We ran PET-OMat-S (machine-learned potential) on ScRh4In3 (Pmmm) (remark: without LO-TO splitting) and found that its highest-frequency Γ mode without LO–TO splitting is 233 cm⁻¹. When Mo2WPd3AlGe2 (Pm) is calculated with DFT-r2SCAN, the mean distance between the Pd site and its first-shell neighbors is 2.730 Å. When LiNbIrAl (F-43m) is calculated with vdW-DF-C09, the E_form is -0.64 eV/atom. When IrRu7 (Fm-3m) is calculated with DFT-r2SCAN, the atomic volume is 13.7 Å³ per atom. When LuPo (R-3m) is calculated with AM05+U, the electronic DOS in a window of about ±0.4 eV centered on the Fermi energy is 0.603 states/eV per atom. When NiAl (R-3m) is calculated with HSE03 (remark: doubtful: it includes the strain energy of another functional's geometry), the ΔE relative to the CsCl-type structure is 276.4 meV atom⁻¹. When CdGeZn2O4 (P2/m) is calculated with vdW-DF2, the optical transition energy (median) is 5.065 eV. When Ir3Co2 (I4/mmm) is calculated with DFT-PBEsol, the electronic DOS in a window of about ±0.2 eV centered on the Fermi energy is 1.244 states/eV per atom, the spin polarization around the Fermi energy is 0.56 % and the maximum local spin moment is 0.906 μ_B. When Mg6SnO8 (Fm-3m) (+0.75% biaxial strain in the (001) plane) is calculated with rigid-ion Morse (force field), the atomic volume is 10.7 Å³ per atom. When OsCuC5N6O (I4mm) is calculated with DFT-PBEsol, the net magnetization is 0.07 Bohr magnetons per atom. When Rb3SbTe4 (I-43m) is calculated with MACE-MPA-0 (machine-learned potential), the B0 is 10 GPa. When Cl (Cmce) is calculated with DD-PBE0, the computed smallest valence-to-conduction band gap at the same k-point is 4.820 eV.